Calculated properties

Task: estimate the HSE result for a neutral Ti-on-Sb antisite defect in hexagonal Hf₃Ti₇Ga₃Sb₃ (P-62m) (32-atom host supercell, chemical potentials taken from the elemental phases) (remark: doubtful: it includes the strain energy of another functional's geometry).
Answer: formation energy 2.25 eV